Simulation summary

V_O near the SiO₂/Al₀.₂₅Ga₀.₇₅N interface on the polar faces of Al₀.₂₅Ga₀.₇₅N, 4.1 Å into the amorphous SiO2 from interface 2, the N face, (000-1), of Al0.25Ga0.75N against SiO2, at a site bonded to 2 Si by r²SCAN (remark: one site in one model; the same calculation in HSE06 missed its lab check) → effective correlation energy U for defect charge q = +1 0.02 eV
near-interface Nb_Hf in an a-HfO₂/a-SiO₂ stack, 0.2 Å into the amorphous HfO2 from interface 2, at a site bonded to 7 O by HSE (remark: one site in one model; includes a wider rearrangement of the stack; not converged with the cell's size; this method missed its lab check) → effective correlation energy U for defect charge q = -2 -0.66 eV, effective correlation energy U for defect charge q = -3 1.39 eV
near-interfacial C_i defect in the SiO₂-on-4H-SiC(112̄0) structure, 2.5 Å into the amorphous SiO2 from interface 2, bonded to 2 O + 1 Si at charge +2, bonded to 2 O + 1 Si at charge -2 by HISS (remark: one site in one model; includes a wider rearrangement of the stack; its rebonding leaves an atom further out short of a bond; the defect moves or rebonds away from this site; not converged with the cell's size; the same calculation in HSE06 missed its lab check) → effective correlation energy U for defect charge q = +1 1.53 eV
interstitial H near the SiO₂/Si₀.₅Ge₀.₅(001) interface, with Si₀.₅Ge₀.₅ strained to match Si, 5.4 Å into the amorphous SiO2 from interface 1, bonded to 1 O at charge +1, bonded to 1 Si at charge -1 by TASK (remark: one site in one model; its depth differs with its charge; the same calculation in HSE06 missed its lab check) → effective correlation energy U for defect charge q = 0 -0.43 eV
near-interface Hf_In in an a-HfO₂/a-In₂O₃ stack, 3.0 Å into the amorphous In2O3 from interface 1, at a site bonded to 6 O by HISS (remark: one site in one model; includes a wider rearrangement of the stack; involves a charge at which the stack's own anions bond to each other; not converged with the cell's size) → effective correlation energy U for defect charge q = +2 -0.87 eV
As replacing Ga near the interface between an Al₂O₃ overlayer and In₀.₅Ga₀.₅As(110), 5.0 Å into the In0.5Ga0.5As from interface 2, the lower (110) face of In0.5Ga0.5As against Al2O3, at a site bonded to 4 As by HSE (remark: one site in one model; this method missed its lab check) → effective correlation energy U for defect charge q = +1 0.30 eV
O at an interstitial site in low-density amorphous InGaZnO₄, ρ = 5.53 g cm⁻³, at a site where it rests at charge 0 as a peroxide ion, with O bonded to Zn at 2.00 Å, In at 2.16 Å, and O bonded to Zn at 2.06 Å, Zn at 2.11 Å, In at 2.28 Å by HSE06 (relaxed in HSE06) (remark: a learned potential made the glass; not checked against measurements, and a related check on crystals missed; one site in one model; includes a lasting rearrangement of the glass) → effective electron correlation energy (U) -0.85 eV
interstitial hydrogen near the Si₃N₄/Si(111) heterointerface, 0.8 Å into the amorphous Si3N4 from interface 2, bonded to 1 N at charge +1, bonded to 1 Si at charge -1 by HISS (remark: one site in one model; the H stays a proton, with its electrons on the stack's own atoms; the same calculation in HSE06 missed its lab check) → effective correlation energy U for defect charge q = 0 0.57 eV
interstitial hydrogen near the SiO₂/Si(111) heterointerface, 5.2 Å into the amorphous SiO2 from interface 1, bonded to 1 H at charge +1, bonded to 1 H at charge -1 by HSE (remark: one site in one model; its rebonding leaves an atom further out short of a bond; the defect moves or rebonds away from this site; this method missed its lab check) → effective correlation energy U for defect charge q = 0 0.70 eV
oxygen interstitial (O_i) in a-In-Ga-Zn-O with In:Ga:Zn = 2:3:1, at a site where it rests at charge 0 as a peroxide ion, with O bonded to Ga at 1.90 Å, In at 2.16 Å, and O bonded to Ga at 1.94 Å, Zn at 2.18 Å by HISS (remark: a learned potential made the glass; not checked against measurements, and a related check on crystals missed; a single hole may be bound too weakly; one site in one model; includes a lasting rearrangement of the glass) → effective electron correlation energy (U) -1.17 eV
O interstitial (O_i) near the interface, m-ZrO₂(001) on a-SiO₂, 4.1 Å into the amorphous SiO2 from interface 1, bonded to 2 Si at charge 0, bonded to 2 Si at charge -2 by HISS (remark: one site in one model; includes a wider rearrangement of the stack; the defect moves or rebonds away from this site; not converged with the cell's size; its depth differs with its charge; the same calculation in HSE06 missed its lab check) → effective correlation energy U for defect charge q = -1 -1.40 eV
one N atom replacing one O atom in amorphous In-Ga oxide (In:Ga atomic ratio 1:5), at an O site originally bonded to Ga at 1.84 Å, Ga at 1.91 Å, Ga at 1.95 Å by HSE06 (relaxed in HSE06) (remark: a learned potential made the glass; not checked against measurements, and a related check on crystals missed; one site in one model) → effective electron correlation energy (U) 0.04 eV
interstitial-type O defect near the interface of an orthorhombic Hf₀.₅Zr₀.₅O₂(100) layer on non-crystalline SiO₂, 1.2 Å into the amorphous SiO2 from interface 1, bonded to 1 O + 1 Si at charge +2, bonded to 1 Hf + 1 Si at charge -2 by HISS (remark: one site in one model; not converged with the cell's size; the same calculation in HSE06 missed its lab check) → effective correlation energy U for defect charge q = -1 -0.67 eV
oxygen vacancy (V_O) in the vicinity of the Al₂O₃/Si(001) interface, 6.7 Å into the amorphous Al2O3 from interface 2, the lower (001) face of Si against Al2O3, at a site bonded to 3 Al by HISS (remark: one site in one model; a lower structure may be missing; the same calculation in HSE06 missed its lab check) → effective correlation energy U for defect charge q = +1 0.19 eV
interstitial hydrogen close to the interface between pseudomorphic In₀.₅Ga₀.₅As and InP(001), 8.9 Å into the In0.5Ga0.5As from interface 1, bonded to 1 As at charge +1, bonded to 1 Ga at charge -1 by r²SCAN (remark: one site in one model; the same calculation in HSE06 missed its lab check) → effective correlation energy U for defect charge q = 0 -0.57 eV
near-interfacial C_i defect in the Al₂O₃-on-4H-SiC(0001) structure, 2.8 Å into the amorphous Al2O3 from interface 1, the Si face, (0001), of 4H-SiC against Al2O3, bonded to 1 Al + 2 O at charge +2, bonded to 2 Al + 1 H + 1 O at charge -2 by r²SCAN (remark: one site in one model; its rebonding leaves an atom further out short of a bond; the defect moves or rebonds away from this site; the same calculation in HSE06 missed its lab check) → effective correlation energy U for defect charge q = 0 0.82 eV, effective correlation energy U for defect charge q = -1 1.10 eV